crystal	symmetry	system	functional	remark	result
cubic Cs2ZrI6	No. 225	-	DFT-r2SCAN	-	computed minimum vertical band gap 2.122 eV
tetragonal FePdSn4	No. 97	-	DFT-PBEsol	-	ΔH_f -0.21 eV/atom
orthorhombic SiP	No. 36	2D sheet, number of layers: 1	LAK	-	ionization energy 6.16 eV
ScIn2AlN4	-	(010) surface slab, ca. 8 Å thick, in the ordered crystal's own setting	HSEsol	-	ionization energy 5.60 eV
trigonal WSeTe	No. 164	2D sheet, 4L	HSE06@PBE	-	electron affinity 3.14 eV
InB2Al3N6	P1	-	PET-OMat-S (machine-learned potential)	-	shear modulus (VRH average) 97.42 GPa; polycrystalline Young's modulus (Hill) 245.4 GPa; highest phonon frequency at q = 0 for the cell used in the calculation 1254 cm-1; Poisson's ratio (Hill) 0.259; aggregate compressional wave velocity V_P 8.578 km s⁻¹; aggregate shear-wave velocity V_S 4.889 km s⁻¹
orthorhombic SnGeSe2	No. 26	2D sheet, number of layers: 1	SCAN	-	electron effective mass 0.41 m_e
NiSi	-	(001) surface slab, around 14 angstroms thick, outermost nickel swapped out for cobalt	DFT-PBEsol	-	work function φ 4.59 eV
Co9S8	I4/mmm	-	DFT-r2SCAN	-	DOS within ~0.4 eV of E_F 0.411 states/eV per atom
GaIn3N4	P-43m	neutral In vacancy, 32-atom cell	HSEsol	-	computed largest eigenvalue gap in the neighborhood of the Fermi level 0.308 eV; computed energy separation between the highest filled and lowest empty states 0.210 eV; total magnetic moment per cell 3 μ_B; largest local spin magnetic moment μ_spin 0.549 μ_B
rhombohedral GeSb2Se4	No. 160	2D sheet, number of layers: 1	rev-vdW-DF2	doubtful	electron affinity 5.74 eV
tetragonal Li3PS4(100)	No. 121	slab thickness = 8.3 Å	CHGNet 0.3.0 (machine-learned potential)	-	surface energy γ 0.24 J/m2
monoclinic Li2CrO3(001)	No. 15	slab thickness = 4.7 Å	DFT-PBE	-	electron affinity 2.71 eV
TaSiC2	P63mc	(11-20) surface, 8.1 Å film	DFT-PBE	-	surface energy γ 1.81 J/m2
Al2TeSe	P3m1	Sb substituting for Te (site 1 of 2), 1 in 8	DFT (LDA)	doubtful	total magnetic moment per cell 0.002 μ_B; largest local spin magnetic moment μ_spin 0.000 μ_B
cubic Sc3AlN4	No. 215	neutral Ar interstitial defect (Ar_i), 32-atom supercell, elemental reference states	PET-OMat-S+D3(BJ) (machine-learned potential)	-	formation enthalpy 5.22 eV